Calculated properties

Q: What does r²SCAN+rVV10 give for a TiTe$_{5}$(021) slab (Cmcm) (outermost layer half a layer of Te, subsurface half a layer of Te and Te)?
A: The E$_{vac}$ − E$_{F}$ is 4.62 eV.

Q: What does r2SCAN meta-GGA give for a MgV$_{6}$O$_{15}$(100) slab (Cm) (outermost layer O, subsurface O and O)?
A: The E$_{vac}$ − E$_{F}$ is 6.38 eV.

Task: estimate the r2SCAN meta-GGA result for a Mo$_{3}$NiB$_{3}$(001) slab (Cmcm) (outermost layer MoB, subsurface MoB and MoB).
Answer: E$_{vac}$ − E$_{F}$ 4.26 eV

Q: What does r2SCAN meta-GGA give for a LaMgAg(0001) slab (P$\bar{6}$2m) (outermost layer Mg$_{3}$Ag$_{2}$, subsurface La$_{3}$Ag)?
A: The E$_{vac}$ − E$_{F}$ is 3.62 eV.